Simulation summary

## CaPdF6 [R-3m]
HSE06 results
computed band gap: 4.15 eV

## Co$_{2}$O$_{2}$(SO$_{4}$)·3H$_{2}$O [P1, No. 1]
r2SCAN+rVV10 results
computed band gap: 2.10 eV

## Cl2 Cu1 Rb1 [C2/m, No. 12]
HSE06 results
computed band gap: 4.48 eV

## Sr3In11 [Immm]
r2SCAN results
computed band gap: 0.00 eV

## B2 C13 N2 [Pc, No. 7]
r2SCAN+rVV10 results
computed band gap: 0.21 eV

## KOH·2H$_{2}$O [I4mm, No. 107]
HSE06 results
computed band gap: 6.75 eV

## Ni3 S8 Zr4 [P3m1, No. 156]
r2SCAN results
computed band gap: 0.17 eV

## zinc-blende calcia
r2SCAN results
computed band gap: 3.78 eV
lab value: CaO (Fm-3m): band gap = 6.9 eV (direct, optical)

## Cs1 Pb3 [Fm$\bar{3}$m, No. 225]
r2SCAN results
computed band gap: 0.85 eV

## Gd1 Mg2 Yb2 [I4/mmm, No. 139]
PBE results
computed band gap: 0.00 eV

## Eu1 O3 Se1 [P$\bar{1}$, No. 2]
HSE06 results
computed band gap: 2.57 eV

## BaSiO$_{3}$ (barium metasilicate) [Pna2$_{1}$, No. 33]
HSE06 results
computed band gap: 6.37 eV

## Ge1 Li2 O6 W1 [R3, No. 146]
r2SCAN results
computed band gap: 3.29 eV

## Fe2BO4 [Fd-3m]
r2SCAN+U results
computed band gap: 0.00 eV

## LiGaSi2N4 [I-4]
HSE06 results
computed band gap: 4.57 eV

## Mn3 Ni1 Si1 [Cm, No. 8]
r2SCAN results
computed band gap: 0.00 eV